DFT results

K2PdV2O7 (C2/c) by r2SCAN meta-GGA → volume 16 Å³/atom